Calculated properties

With TASK, we obtain for magnesium cadmium mercury telluride (MgCdHg2Te4) (space group P3m1, trigonal) a direction-averaged hole mass m_h (harmonic mean) of 0.169 m_0.

With DFT (r2SCAN), we obtain for C14H26NiO6 (space group P-1) (remark: doubtful) a direction-averaged hole mass m_h (harmonic mean) of 6.384 m_0.